First-principles data

Cu4 Ga2 Mn1 Ti1 (P4/mmm, no. 123) | GGA-PBEsol | net magnetization: 0.47 μB per atom